ordered HfS1.5Te0.5 (P3m1)
functional: PBE+D3(BJ)
density: 6.861 g/cm³
nearest-neighbor distance averaged over all atoms: 2.590 angstrom
lattice parameter along the a axis: 3.654 angstrom
Hf-site bond length averaged over the 6 nearest neighbours: 2.622 angstrom